Relaxed structures from a DFT study of the reaction O-H* + ScCp3 → O-Sc(C5H5)2* + CpH (first ligand exchange) on α-cristobalite SiO2(101) with 4.9 single silanols per nm²

They can include metastable forms, forms that only their symmetry keeps from distorting, and reference structures, such as a clean host or a free molecule. Many lattices were held, and may come from another functional. Learned potentials proposed many of the starting structures, and made any amorphous part.

A slab (15 C, 31 H, 64 O, 1 Sc and 32 Si atoms), relaxed in r2SCAN+rVV10 with the first 40 atoms held:
143
Lattice="12.8567 0 0 -2.0524 12.6918 0 0 0 27.5" pbc="T T F"
H 7.08 2.814 6
H 3.353 5.987 6
H -0.375 9.16 6
H 8.755 12.333 6
H 1.73 0.184 6.474
H 10.859 3.357 6.474
H 7.132 6.53 6.474
H 3.405 9.703 6.474
O 5.86 1.102 7.332
O 2.133 4.275 7.332
O 11.262 7.448 7.332
O 7.535 10.621 7.332
Si 6.589 2.542 7.355
Si 2.862 5.715 7.355
Si -0.866 8.888 7.355
Si 8.264 12.061 7.355
Si 2.254 0.294 7.843
O 9.266 0.518 7.774
Si 11.383 3.467 7.843
O 5.539 3.691 7.774
Si 7.656 6.64 7.843
O 1.812 6.864 7.774
Si 3.929 9.813 7.843
O 10.942 10.037 7.774
O 0 2.816 7.898
O 9.129 5.989 7.898
O 5.402 9.162 7.898
O 1.675 12.335 7.898
Si 5.232 0.017 8.345
O 2.383 1.84 8.29
Si 1.505 3.19 8.345
O 11.512 5.013 8.29
Si 10.634 6.363 8.345
O 7.785 8.186 8.29
Si 6.907 9.536 8.345
O 4.058 11.358 8.29
O 7.806 2.577 8.414
O 4.078 5.75 8.414
O 0.351 8.923 8.414
O 9.48 12.096 8.414
Si 9.108 1.725 8.846
Si 5.371 4.889 8.849
O 10.41 2.678 8.865
O 6.681 5.839 8.869
Si 1.653 8.067 8.855
O 2.957 9.02 8.865
Si 10.778 11.239 8.854
O -0.773 12.191 8.866
O 5.301 0.659 9.82
O 1.53 3.826 9.826
O 10.697 6.961 9.838
O 6.883 10.153 9.846
O 8.924 1.17 10.347
O 5.113 4.284 10.323
O 1.471 7.521 10.365
O 10.56 10.676 10.354
O 1.812 11.604 11.14
Si 4.631 0.341 11.245
O 0.106 2.127 11.235
Si 0.886 3.55 11.275
O 9.207 5.317 11.266
Si 10.038 6.71 11.283
O 5.556 8.435 11.321
Si 6.286 9.885 11.327
O 3.565 1.513 11.576
O -0.131 4.748 11.64
O 9.034 7.937 11.574
Si 5.635 4.426 11.845
O 5.252 11.045 11.759
Si 9.396 1.363 11.878
Si 1.957 7.698 11.901
Si 11.074 10.85 11.881
O 7.114 3.784 11.963
O -0.296 10.246 12.039
O 10.869 0.745 12.115
O 3.423 7.063 12.12
O 9.503 2.918 12.332
Si 8.61 4.266 12.337
O 5.772 5.976 12.265
O 2.075 9.255 12.338
Si 1.24 10.636 12.309
O -1.676 12.408 12.303
O 5.749 0.334 12.404
Si 12.415 1.107 12.375
O 2.061 3.531 12.385
O 11.174 6.693 12.43
Si 4.977 7.377 12.41
O 7.499 9.912 12.402
Si 3.353 2.624 12.734
Si 8.804 9.026 12.748
O 8.351 0.573 12.8
O 4.64 3.605 12.826
Si -0.328 5.873 12.798
O 0.9 6.922 12.841
O 10.073 10.029 12.851
Si 5.045 12.224 12.871
O 1.371 11.444 13.73
O -0.269 1.813 13.839
O 8.672 5.033 13.779
O 5.158 7.96 13.917
H 3.177 0.901 14.122
O 3.024 1.859 14.137
H 6.526 2.074 14.114
O 8.479 8.237 14.136
H 8.182 11.814 14.141
H 0.634 1.84 14.187
H 8.796 7.325 14.198
H 6.075 8.083 14.197
H 2.233 11.418 14.168
H -0.656 4.238 14.272
O -0.451 5.18 14.253
O 4.894 11.738 14.373
H 8.301 4.562 14.537
H 3.234 9.609 15.076
C 6.798 2.012 15.158
H 8.953 2.619 15.165
C 7.995 11.768 15.205
H 7.101 9.754 15.458
C 8.066 2.321 15.714
H 10.768 1.058 15.909
C 7.418 10.686 15.901
Sc 5.769 12.549 15.987
C 10.312 0.105 16.138
H 4.931 1.269 16.092
C 5.96 1.579 16.2
C 3.064 9.623 16.162
H 1.023 10.636 16.294
H 2.771 8.591 16.405
C 2.053 10.622 16.623
H 5.224 9.458 16.829
C 4.299 10.01 16.896
C 7.991 2.116 17.113
C 7.326 11.044 17.265
C 6.701 1.637 17.41
C 7.848 12.347 17.413
C 2.631 11.468 17.498
C 4.034 11.092 17.671
H 8.792 2.274 17.819
H 2.151 12.295 18.006
H 6.946 10.422 18.065
H 9.98 0.204 18.341
H 6.326 1.395 18.396
H 4.715 11.549 18.385

A slab (15 C, 31 H, 64 O, 1 Sc and 32 Si atoms), relaxed in r2SCAN+rVV10 with the first 40 atoms held:
143
Lattice="12.8567 0 0 -2.0524 12.6918 0 0 0 27.5" pbc="T T F"
H 7.08 2.814 6
H 3.353 5.987 6
H -0.375 9.16 6
H 8.755 12.333 6
H 1.73 0.184 6.474
H 10.859 3.357 6.474
H 7.132 6.53 6.474
H 3.405 9.703 6.474
O 5.86 1.102 7.332
O 2.133 4.275 7.332
O 11.262 7.448 7.332
O 7.535 10.621 7.332
Si 6.589 2.542 7.355
Si 2.862 5.715 7.355
Si -0.866 8.888 7.355
Si 8.264 12.061 7.355
Si 2.254 0.294 7.843
O 9.266 0.518 7.774
Si 11.383 3.467 7.843
O 5.539 3.691 7.774
Si 7.656 6.64 7.843
O 1.812 6.864 7.774
Si 3.929 9.813 7.843
O 10.942 10.037 7.774
O 0 2.816 7.898
O 9.129 5.989 7.898
O 5.402 9.162 7.898
O 1.675 12.335 7.898
Si 5.232 0.017 8.345
O 2.383 1.84 8.29
Si 1.505 3.19 8.345
O 11.512 5.013 8.29
Si 10.634 6.363 8.345
O 7.785 8.186 8.29
Si 6.907 9.536 8.345
O 4.058 11.358 8.29
O 7.806 2.577 8.414
O 4.078 5.75 8.414
O 0.351 8.923 8.414
O 9.48 12.096 8.414
Si 9.108 1.723 8.837
O 10.409 2.679 8.868
Si 5.375 4.89 8.853
O 6.681 5.843 8.867
Si 1.653 8.067 8.856
O 2.955 9.024 8.866
Si 10.777 11.238 8.852
O -0.772 12.189 8.868
O 5.282 0.644 9.828
O 1.524 3.827 9.829
O 10.668 6.966 9.84
O 6.904 10.185 9.828
O 8.92 1.12 10.318
O 5.157 4.301 10.341
O 10.552 10.659 10.343
O 1.482 7.514 10.365
Si 4.641 0.373 11.277
O 0.177 2.133 11.298
Si 0.919 3.572 11.303
Si 10.053 6.735 11.312
O 5.599 8.436 11.265
Si 6.311 9.888 11.298
O 1.806 11.648 11.251
O 9.243 5.336 11.351
O 3.612 1.563 11.623
O 9.048 7.954 11.634
O -0.112 4.757 11.676
O 5.243 11.03 11.729
Si 9.476 1.32 11.819
Si 5.706 4.454 11.858
Si 2.002 7.688 11.892
Si 11.101 10.83 11.856
O 10.938 0.674 12.006
O 7.176 3.794 11.98
O -0.289 10.161 11.979
O 3.48 7.075 12.081
O 9.585 2.874 12.23
O 5.845 6.008 12.272
O 2.099 9.246 12.333
Si 1.221 10.6 12.334
O -1.587 12.386 12.259
O 5.816 0.377 12.39
Si 12.461 1.061 12.373
O 2.117 3.596 12.39
Si 8.689 4.215 12.374
O 11.23 6.751 12.417
Si 5.03 7.399 12.383
O 7.509 9.955 12.381
O 8.444 0.534 12.774
Si 3.404 2.695 12.767
O 4.7 3.66 12.846
Si -0.296 5.907 12.813
Si 8.809 9.079 12.773
Si 5.112 12.263 12.769
O 0.978 6.898 12.851
O 10.093 10.061 12.861
O 1.348 11.39 13.761
O 12.508 1.674 13.874
O 8.831 4.823 13.877
O 5.201 8.057 13.859
H 6.635 1.994 14.106
H 3.272 1.009 14.202
H 0.514 1.897 14.244
O 3.091 1.959 14.185
H 6.109 8.115 14.192
O 8.422 8.384 14.191
O -0.432 5.286 14.298
O 5.021 11.749 14.32
H 11.661 4.726 14.47
H 8.918 7.61 14.476
H 4.456 10.989 14.517
H 8.554 4.221 14.589
H 1.162 10.926 14.583
H 7.769 11.476 14.604
H 9.232 1.905 14.868
C 7.014 2.077 15.116
C 8.38 2.064 15.513
H 3.232 10.085 15.617
C 7.627 11.507 15.676
H 2.327 12.649 15.797
H 6.467 9.642 16.087
H 10.701 0.695 16.234
H 5.148 2.315 16.276
C 6.227 2.27 16.26
C 3.373 10.775 16.445
C 6.926 10.549 16.455
C 8.091 12.512 16.534
C 2.872 12.103 16.552
Sc 5.436 12.571 16.55
C 8.418 2.242 16.914
C 7.089 2.342 17.377
H 9.305 2.295 17.527
C 4.03 10.456 17.64
H 4.535 9.524 17.848
C 6.964 10.977 17.796
C 7.647 12.213 17.843
C 3.215 12.582 17.828
H 4.993 0.848 18.241
H 6.792 2.492 18.407
C 3.97 11.585 18.487
H 6.549 10.459 18.647
H 9.895 0.102 18.734
H 4.372 11.653 19.489

A slab (15 C, 31 H, 64 O, 1 Sc and 32 Si atoms), relaxed in r2SCAN+rVV10 with the first 40 atoms held:
143
Lattice="12.8567 0 0 -2.0524 12.6918 0 0 0 27.5" pbc="T T F"
H 7.08 2.814 6
H 3.353 5.987 6
H -0.375 9.16 6
H 8.755 12.333 6
H 1.73 0.184 6.474
H 10.859 3.357 6.474
H 7.132 6.53 6.474
H 3.405 9.703 6.474
O 5.86 1.102 7.332
O 2.133 4.275 7.332
O 11.262 7.448 7.332
O 7.535 10.621 7.332
Si 6.589 2.542 7.355
Si 2.862 5.715 7.355
Si -0.866 8.888 7.355
Si 8.264 12.061 7.355
Si 2.254 0.294 7.843
O 9.266 0.518 7.774
Si 11.383 3.467 7.843
O 5.539 3.691 7.774
Si 7.656 6.64 7.843
O 1.812 6.864 7.774
Si 3.929 9.813 7.843
O 10.942 10.037 7.774
O 0 2.816 7.898
O 9.129 5.989 7.898
O 5.402 9.162 7.898
O 1.675 12.335 7.898
Si 5.232 0.017 8.345
O 2.383 1.84 8.29
Si 1.505 3.19 8.345
O 11.512 5.013 8.29
Si 10.634 6.363 8.345
O 7.785 8.186 8.29
Si 6.907 9.536 8.345
O 4.058 11.358 8.29
O 7.806 2.577 8.414
O 4.078 5.75 8.414
O 0.351 8.923 8.414
O 9.48 12.096 8.414
Si 9.108 1.723 8.837
O 10.408 2.679 8.868
Si 5.375 4.89 8.853
O 6.682 5.843 8.867
Si 1.653 8.067 8.856
O 2.955 9.024 8.866
Si 10.776 11.237 8.852
O -0.773 12.188 8.868
O 5.281 0.642 9.829
O 1.525 3.827 9.829
O 10.667 6.965 9.841
O 6.905 10.186 9.828
O 8.919 1.12 10.317
O 5.156 4.305 10.343
O 10.548 10.658 10.343
O 1.484 7.516 10.366
Si 4.64 0.371 11.278
O 0.176 2.13 11.293
Si 0.917 3.57 11.301
Si 10.053 6.732 11.313
O 5.602 8.432 11.262
Si 6.312 9.885 11.297
O 1.804 11.646 11.253
O 9.241 5.335 11.352
O 3.612 1.561 11.624
O 9.046 7.951 11.637
O -0.115 4.753 11.674
O 5.242 11.025 11.728
Si 9.473 1.32 11.819
Si 5.703 4.455 11.861
Si 2.001 7.689 11.894
Si 11.098 10.828 11.856
O 10.936 0.674 12.005
O 7.173 3.795 11.981
O -0.292 10.159 11.976
O 3.48 7.08 12.086
O 9.582 2.874 12.232
O 5.841 6.008 12.281
O 2.095 9.247 12.34
Si 1.217 10.601 12.337
O -1.59 12.384 12.258
O 5.815 0.373 12.391
Si 12.46 1.06 12.37
O 2.114 3.593 12.389
Si 8.685 4.214 12.375
O 11.23 6.748 12.417
Si 5.03 7.402 12.385
O 7.509 9.954 12.38
O 8.441 0.534 12.773
Si 3.402 2.693 12.768
O 4.696 3.66 12.847
Si -0.296 5.904 12.812
O 0.977 6.895 12.85
Si 8.807 9.078 12.774
Si 5.112 12.258 12.769
O 10.091 10.059 12.862
O 1.336 11.392 13.762
O 12.51 1.678 13.87
O 8.826 4.823 13.877
O 5.206 8.071 13.857
H 6.614 1.979 14.096
H 3.266 1.008 14.204
H 0.518 1.894 14.24
O 3.086 1.957 14.185
H 6.114 8.118 14.191
O 8.418 8.385 14.192
O -0.43 5.28 14.296
O 5.024 11.736 14.317
H 11.675 4.704 14.463
H 8.913 7.609 14.476
H 4.536 10.921 14.494
H 8.545 4.223 14.589
H 1.169 10.925 14.587
H 7.768 11.461 14.632
H 9.207 1.898 14.872
C 6.987 2.069 15.106
C 8.351 2.062 15.511
H 3.243 10.086 15.621
C 7.616 11.505 15.702
H 2.331 12.645 15.776
H 6.463 9.639 16.128
H 10.679 0.704 16.245
C 6.194 2.274 16.245
H 5.114 2.319 16.254
C 6.913 10.555 16.487
C 3.369 10.778 16.451
C 2.865 12.105 16.543
C 8.069 12.523 16.552
Sc 5.411 12.575 16.557
C 8.381 2.254 16.911
C 7.049 2.359 17.365
H 9.264 2.314 17.529
C 4.01 10.466 17.656
C 6.939 10.998 17.823
C 3.188 12.592 17.822
H 4.515 9.538 17.876
C 7.617 12.238 17.86
H 4.96 0.86 18.225
H 6.746 2.521 18.391
C 3.937 11.6 18.495
H 9.857 0.138 18.746
H 6.521 10.488 18.677
H 4.328 11.676 19.501

A slab (15 C, 31 H, 64 O, 1 Sc and 32 Si atoms), relaxed in r2SCAN+rVV10 with the first 40 atoms held:
143
Lattice="12.8567 0 0 -2.0524 12.6918 0 0 0 27.5" pbc="T T F"
H 7.08 2.814 6
H 3.353 5.987 6
H -0.375 9.16 6
H 8.755 12.333 6
H 1.73 0.184 6.474
H 10.859 3.357 6.474
H 7.132 6.53 6.474
H 3.405 9.703 6.474
O 5.86 1.102 7.332
O 2.133 4.275 7.332
O 11.262 7.448 7.332
O 7.535 10.621 7.332
Si 6.589 2.542 7.355
Si 2.862 5.715 7.355
Si -0.866 8.888 7.355
Si 8.264 12.061 7.355
Si 2.254 0.294 7.843
O 9.266 0.518 7.774
Si 11.383 3.467 7.843
O 5.539 3.691 7.774
Si 7.656 6.64 7.843
O 1.812 6.864 7.774
Si 3.929 9.813 7.843
O 10.942 10.037 7.774
O 0 2.816 7.898
O 9.129 5.989 7.898
O 5.402 9.162 7.898
O 1.675 12.335 7.898
Si 5.232 0.017 8.345
O 2.383 1.84 8.29
Si 1.505 3.19 8.345
O 11.512 5.013 8.29
Si 10.634 6.363 8.345
O 7.785 8.186 8.29
Si 6.907 9.536 8.345
O 4.058 11.358 8.29
O 7.806 2.577 8.414
O 4.078 5.75 8.414
O 0.351 8.923 8.414
O 9.48 12.096 8.414
Si 9.108 1.726 8.843
O 10.411 2.677 8.867
Si 5.37 4.889 8.85
O 6.681 5.838 8.869
Si 1.653 8.067 8.859
O 2.957 9.021 8.865
Si 10.777 11.237 8.854
O -0.773 12.189 8.868
O 5.293 0.651 9.824
O 1.54 3.824 9.827
O 10.698 6.961 9.839
O 6.889 10.157 9.845
O 8.925 1.165 10.345
O 5.11 4.288 10.327
O 10.537 10.673 10.349
O 1.473 7.527 10.371
O 1.809 11.589 11.147
Si 4.618 0.324 11.247
O 0.153 2.1 11.233
Si 0.91 3.536 11.281
O 9.234 5.293 11.26
Si 10.052 6.693 11.288
O 5.584 8.389 11.282
Si 6.305 9.837 11.318
O 3.568 1.496 11.599
O 9.036 7.908 11.593
O -0.124 4.716 11.651
Si 5.647 4.413 11.846
O 5.237 10.973 11.772
Si 9.428 1.35 11.867
O 7.131 3.778 11.931
Si 1.961 7.693 11.91
Si 11.077 10.822 11.869
O -0.299 10.197 11.977
O 10.902 0.742 12.09
O 3.435 7.071 12.111
O 9.5 2.893 12.347
Si 8.622 4.255 12.336
O 5.776 5.957 12.29
Si 1.22 10.622 12.317
O -1.657 12.376 12.305
O 5.777 0.325 12.381
Si 12.452 1.084 12.37
O 2.085 3.528 12.392
O 11.194 6.68 12.428
Si 4.991 7.365 12.403
O 2.063 9.246 12.369
O 7.505 9.89 12.401
O 8.397 0.509 12.78
Si 3.369 2.614 12.757
O 4.669 3.578 12.829
Si -0.318 5.848 12.804
O 0.918 6.888 12.839
Si 8.812 9.005 12.761
Si 5.068 12.22 12.782
O 10.079 10.01 12.85
O 1.335 11.5 13.678
O -0.241 1.788 13.834
O 8.676 5.027 13.77
O 5.191 8.005 13.881
H 6.862 2.167 14.032
H 3.237 0.907 14.17
H 0.653 1.778 14.207
O 3.042 1.859 14.16
H 8.805 7.328 14.237
H 6.099 8.022 14.213
O 8.479 8.235 14.155
H 8.366 12.137 14.241
H -0.565 4.196 14.272
O -0.464 5.154 14.256
O 4.975 11.783 14.358
H 8.403 4.517 14.547
H 1.771 11.17 14.489
H 4.442 11.025 14.728
C 7.12 2.161 15.082
H 9.316 2.602 15.091
H 7.17 9.973 15.273
C 8.138 11.976 15.286
H 2.782 9.088 15.419
C 8.401 2.416 15.639
C 7.508 10.832 15.831
H 5.184 1.642 16.027
C 3.067 9.934 16.034
Sc 7.977 0.035 16.148
C 6.229 1.889 16.136
C 10.466 0.173 16.345
H 10.951 1.135 16.252
H 1.144 11.068 16.32
H 5.162 9.444 16.503
C 2.213 10.988 16.489
C 4.328 10.124 16.6
C 8.283 2.322 17.048
C 7.393 11.016 17.221
C 2.959 11.835 17.296
C 6.949 1.98 17.352
C 4.297 11.342 17.358
C 7.934 12.284 17.542
H 4.636 0.011 17.822
H 9.081 2.467 17.762
H 6.955 10.317 17.92
H 4.976 11.571 18.182
H 6.543 1.82 18.342
H 10.051 0.025 18.532

A slab (15 C, 31 H, 64 O, 1 Sc and 32 Si atoms), relaxed in r2SCAN+rVV10 with the first 40 atoms held:
143
Lattice="12.8567 0 0 -2.0524 12.6918 0 0 0 27.5" pbc="T T F"
H 7.08 2.814 6
H 3.353 5.987 6
H -0.375 9.16 6
H 8.755 12.333 6
H 1.73 0.184 6.474
H 10.859 3.357 6.474
H 7.132 6.53 6.474
H 3.405 9.703 6.474
O 5.86 1.102 7.332
O 2.133 4.275 7.332
O 11.262 7.448 7.332
O 7.535 10.621 7.332
Si 6.589 2.542 7.355
Si 2.862 5.715 7.355
Si -0.866 8.888 7.355
Si 8.264 12.061 7.355
Si 2.254 0.294 7.843
O 9.266 0.518 7.774
Si 11.383 3.467 7.843
O 5.539 3.691 7.774
Si 7.656 6.64 7.843
O 1.812 6.864 7.774
Si 3.929 9.813 7.843
O 10.942 10.037 7.774
O 0 2.816 7.898
O 9.129 5.989 7.898
O 5.402 9.162 7.898
O 1.675 12.335 7.898
Si 5.232 0.017 8.345
O 2.383 1.84 8.29
Si 1.505 3.19 8.345
O 11.512 5.013 8.29
Si 10.634 6.363 8.345
O 7.785 8.186 8.29
Si 6.907 9.536 8.345
O 4.058 11.358 8.29
O 7.806 2.577 8.414
O 4.078 5.75 8.414
O 0.351 8.923 8.414
O 9.48 12.096 8.414
Si 9.108 1.725 8.843
O 10.411 2.678 8.868
Si 5.371 4.889 8.85
O 6.681 5.839 8.869
Si 1.653 8.068 8.858
O 2.957 9.021 8.865
Si 10.777 11.238 8.854
O -0.773 12.189 8.868
O 5.293 0.654 9.822
O 1.537 3.822 9.829
O 10.698 6.961 9.838
O 6.888 10.158 9.845
O 8.927 1.162 10.345
O 5.114 4.288 10.327
O 10.539 10.672 10.348
O 1.475 7.527 10.37
O 1.803 11.596 11.143
Si 4.615 0.33 11.245
O 0.148 2.106 11.245
Si 0.909 3.54 11.284
O 9.236 5.294 11.266
Si 10.052 6.696 11.288
O 5.583 8.392 11.282
Si 6.305 9.839 11.319
O 3.568 1.503 11.596
O 9.036 7.911 11.589
O -0.12 4.725 11.655
Si 5.651 4.415 11.846
O 5.238 10.975 11.775
Si 9.429 1.347 11.868
O 7.134 3.779 11.936
Si 1.965 7.699 11.908
Si 11.08 10.822 11.868
O -0.297 10.195 11.976
O 10.9 0.735 12.094
O 3.437 7.073 12.113
O 9.505 2.89 12.345
Si 8.627 4.252 12.339
O 5.78 5.959 12.289
Si 1.222 10.625 12.312
O -1.653 12.377 12.301
O 5.774 0.328 12.378
Si 12.45 1.081 12.375
O 2.086 3.535 12.393
O 11.195 6.688 12.427
Si 4.993 7.367 12.403
O 2.072 9.253 12.361
O 7.505 9.891 12.402
O 8.394 0.51 12.782
Si 3.37 2.619 12.756
O 4.671 3.582 12.829
Si -0.315 5.86 12.804
O 0.919 6.902 12.839
Si 8.814 9.007 12.759
O 10.081 10.01 12.849
Si 5.064 12.223 12.783
O 1.339 11.504 13.674
O -0.248 1.776 13.844
O 8.687 5.016 13.777
O 5.195 8.004 13.882
H 6.886 2.171 14.05
H 3.243 0.913 14.171
H 0.648 1.776 14.214
O 3.044 1.863 14.159
H 8.823 7.333 14.241
H 6.102 8.011 14.215
O 8.483 8.234 14.152
H 8.329 12.08 14.247
H -0.586 4.222 14.285
O -0.453 5.176 14.261
O 4.962 11.789 14.36
H 1.764 11.171 14.489
H 8.417 4.502 14.552
H 4.417 11.038 14.726
C 7.14 2.16 15.101
H 9.341 2.572 15.118
H 7.099 9.937 15.279
C 8.104 11.92 15.293
H 2.68 9.139 15.428
C 8.422 2.396 15.664
C 7.458 10.786 15.838
H 5.193 1.662 16.036
C 2.99 9.979 16.041
Sc 7.961 0.017 16.163
C 6.242 1.895 16.15
H 10.949 1.065 16.257
C 10.45 0.112 16.352
H 1.093 11.149 16.35
H 5.08 9.443 16.485
C 2.161 11.043 16.514
C 4.261 10.14 16.595
C 8.298 2.297 17.073
C 7.35 10.97 17.229
C 2.931 11.868 17.323
C 6.957 1.973 17.369
C 4.259 11.35 17.367
C 7.913 12.229 17.55
H 9.096 2.425 17.79
H 4.629 0.047 17.859
H 6.902 10.278 17.929
H 4.952 11.56 18.184
H 6.546 1.815 18.357
H 7.988 12.66 18.54

A slab (15 C, 31 H, 64 O, 1 Sc and 32 Si atoms), relaxed in r2SCAN+rVV10 with the first 40 atoms held:
143
Lattice="12.8567 0 0 -2.0524 12.6918 0 0 0 27.5" pbc="T T F"
H 7.08 2.814 6
H 3.353 5.987 6
H -0.375 9.16 6
H 8.755 12.333 6
H 1.73 0.184 6.474
H 10.859 3.357 6.474
H 7.132 6.53 6.474
H 3.405 9.703 6.474
O 5.86 1.102 7.332
O 2.133 4.275 7.332
O 11.262 7.448 7.332
O 7.535 10.621 7.332
Si 6.589 2.542 7.355
Si 2.862 5.715 7.355
Si -0.866 8.888 7.355
Si 8.264 12.061 7.355
Si 2.254 0.294 7.843
O 9.266 0.518 7.774
Si 11.383 3.467 7.843
O 5.539 3.691 7.774
Si 7.656 6.64 7.843
O 1.812 6.864 7.774
Si 3.929 9.813 7.843
O 10.942 10.037 7.774
O 0 2.816 7.898
O 9.129 5.989 7.898
O 5.402 9.162 7.898
O 1.675 12.335 7.898
Si 5.232 0.017 8.345
O 2.383 1.84 8.29
Si 1.505 3.19 8.345
O 11.512 5.013 8.29
Si 10.634 6.363 8.345
O 7.785 8.186 8.29
Si 6.907 9.536 8.345
O 4.058 11.358 8.29
O 7.806 2.577 8.414
O 4.078 5.75 8.414
O 0.351 8.923 8.414
O 9.48 12.096 8.414
Si 9.108 1.723 8.838
O 10.409 2.678 8.868
Si 5.375 4.89 8.853
O 6.681 5.843 8.867
Si 1.653 8.067 8.856
O 2.955 9.024 8.866
Si 10.777 11.238 8.851
O -0.772 12.188 8.868
O 5.283 0.644 9.828
O 1.526 3.828 9.829
O 10.666 6.964 9.842
O 6.905 10.185 9.828
O 8.92 1.12 10.318
O 5.156 4.304 10.342
O 10.55 10.659 10.342
O 1.482 7.513 10.365
O 1.807 11.646 11.249
Si 4.642 0.371 11.277
O 0.177 2.13 11.292
Si 0.919 3.57 11.302
Si 10.054 6.731 11.314
O 5.603 8.431 11.263
Si 6.313 9.884 11.298
O 9.245 5.332 11.356
O 3.613 1.56 11.624
O 9.048 7.95 11.639
O -0.112 4.754 11.676
O 5.242 11.023 11.73
Si 9.475 1.317 11.82
Si 5.706 4.452 11.859
Si 2.003 7.686 11.891
Si 11.101 10.829 11.855
O 10.939 0.672 12.005
O 7.175 3.792 11.978
O -0.289 10.159 11.975
O 3.482 7.075 12.081
O 9.583 2.87 12.236
O 5.845 6.006 12.278
O 2.099 9.245 12.333
Si 1.221 10.598 12.333
O -1.587 12.384 12.258
O 5.817 0.373 12.39
Si 12.462 1.06 12.37
O 2.116 3.592 12.389
Si 8.687 4.211 12.377
O 11.233 6.748 12.418
Si 5.031 7.398 12.384
O 7.51 9.953 12.38
O 8.445 0.529 12.775
Si 3.404 2.693 12.767
O 4.698 3.658 12.846
Si -0.293 5.904 12.813
Si 8.81 9.078 12.775
Si 5.112 12.257 12.77
O 0.98 6.894 12.85
O 10.094 10.059 12.861
O 1.345 11.389 13.759
O 12.511 1.676 13.87
O 8.824 4.818 13.88
O 5.201 8.064 13.857
H 6.622 1.98 14.101
H 3.275 1.008 14.204
H 0.519 1.891 14.241
O 3.089 1.957 14.185
H 6.109 8.119 14.192
O 8.422 8.388 14.195
O -0.428 5.281 14.298
O 5.02 11.74 14.32
H 11.675 4.708 14.467
H 8.923 7.62 14.487
H 4.489 10.954 14.505
H 8.545 4.215 14.591
H 1.173 10.919 14.582
H 7.764 11.461 14.629
H 9.213 1.902 14.88
C 6.992 2.068 15.113
C 8.356 2.061 15.519
H 3.238 10.076 15.621
C 7.614 11.5 15.7
H 2.321 12.636 15.783
H 6.462 9.631 16.119
H 10.672 0.699 16.25
H 5.117 2.306 16.259
C 6.197 2.263 16.251
C 3.367 10.769 16.449
C 6.913 10.544 16.482
C 2.859 12.095 16.546
C 8.065 12.515 16.553
Sc 5.415 12.567 16.557
C 8.384 2.245 16.92
C 7.051 2.343 17.374
H 9.267 2.303 17.539
C 4.012 10.457 17.652
C 6.94 10.982 17.82
C 3.186 12.58 17.825
H 4.519 9.528 17.869
C 7.615 12.222 17.861
H 4.956 0.846 18.23
H 6.746 2.497 18.4
C 3.938 11.588 18.494
H 9.854 0.119 18.75
H 6.522 10.468 18.671
H 4.33 11.662 19.5
